N$_6$Si$_2$Ti$_3$ (P$\bar{3}$m1) | r²SCAN | lightness L* 39 | redness a* 21 | yellowness b* -19 | least plasma energy over polarisations 0.12 eV